Computed values

| Formula | Symmetry | Case | Theory | Remark | Energy of formation [eV] |
|---|---|---|---|---|---|
| CoGa<sub>5</sub> | I4/mcm | neutral Co vacancy (V<sub>Co</sub>), in the cobalt-rich limit, using a cell of 24 atoms | r2SCAN+rVV10 | - | 1.62 |
| La2Pt4GeSi3 | P-4m2 | neutral La-on-Pt antisite (site 1 of 3), 30-atom cell, from the pure elements | DFT-r2SCAN | - | 2.65 |
| glaserite-type K<sub>3</sub>ScV<sub>2</sub>O<sub>8</sub> | - | neutral O vacancy (Vac<sub>O</sub>) (2-fold site), 42-atom cell, μ<sub>i</sub> = μ<sub>i</sub>(pure element) | DFT-r2SCAN | - | 5.29 |
| Ca<sub>2</sub>Mg<sub>6</sub>Y | P6/mmm | neutral Ca-on-Mg antisite defect (Ca<sub>Mg</sub>), 27-atom cell, μ<sub>i</sub> = μ<sub>i</sub>(pure element) | DFT-HSE06 | doubtful: it includes the strain energy of another functional's geometry | 0.61 |
| Hg10SSeTe8 | P1, #1 | neutral O at an interstitial site (O_i), supercell size: 40 atoms, reference: pure elements | SevenNet-l3i5 (machine-learned potential) | - | -0.65 |
| CdHg<sub>5</sub>S<sub>6</sub> | P1 | neutral Hg vacancy (V<sub>Hg</sub>) (site 3 of 3), 24-atom cell, μ<sub>i</sub> = μ<sub>i</sub>(pure element) | PBEsol+D3(BJ) | doubtful: it includes the strain energy of another functional's geometry | 2.61 |
| Ca<sub>4</sub>MgAg<sub>3</sub> | P4/mmm | neutral O interstitial (O<sub>i</sub>), 32-atom cell, μ<sub>i</sub> = μ<sub>i</sub>(pure element) | DFT-HSE06 | doubtful: it includes the strain energy of another functional's geometry | -4.70 |
| LaIrZn | Pnma | neutral Zn vacancy (V<sub>Zn</sub>), 24-atom cell, μ<sub>i</sub> = μ<sub>i</sub>(pure element) | DFT-PBEsol | - | 1.55 |
| PdAu<sub>14</sub>In | Amm2 | neutral Au vacancy (V<sub>Au</sub>) (site 6 of 7), 32-atom cell, μ<sub>i</sub> = μ<sub>i</sub>(pure element) | DFT (LDA) | doubtful: it includes the strain energy of another functional's geometry | 1.49 |
| Sr<sub>2</sub>TlSbO<sub>6</sub> | R-3 | neutral H interstitial (H<sub>i</sub>), 30-atom cell, μ<sub>i</sub> = μ<sub>i</sub>(pure element) | DFT (LDA) | doubtful: it includes the strain energy of another functional's geometry | -0.60 |
| V5RhSi2 | P-4m2 | neutral V vacancy (site 1 of 2), 32-atom cell, from the pure elements | PET-OMat-S (machine-learned potential) | - | 1.91 |
| ZrTeSe4 | C2/m | neutral Zr vacancy, 36-atom cell, from the pure elements | rVV10 | doubtful: the cell, or its vacuum, may be too small for this result | 5.66 |
| MgPb<sub>2</sub>Se<sub>3</sub> | P-3m1 | neutral Pb-on-Se antisite defect (Pb<sub>Se</sub>) (site 4 of 4), 48-atom cell, μ<sub>i</sub> = μ<sub>i</sub>(pure element) | DFT-PBEsol | doubtful | 3.63 |
| Pd<sub>5</sub>Cu<sub>3</sub> | Cmmm | neutral Pd vacancy (V<sub>Pd</sub>) (site 2 of 3), in the palladium-rich limit, using a cell of 32 atoms | DFT-PBEsol | - | 1.48 |
| Hf<sub>3</sub>CrAl<sub>2</sub>C<sub>2</sub> | P3m1 | neutral N interstitial (N<sub>i</sub>), 32-atom cell, μ<sub>i</sub> = μ<sub>i</sub>(pure element) | mBEEF | doubtful: it includes the strain energy of another functional's geometry | -1.56 |
| ScFe<sub>2</sub>SnO<sub>6</sub> | R3 | neutral Sc interstitial (Sc<sub>i</sub>), 40-atom cell, μ<sub>i</sub> = μ<sub>i</sub>(pure element) | DFT-r2SCAN | doubtful: the reference from which the result counts may be unsound | -1.98 |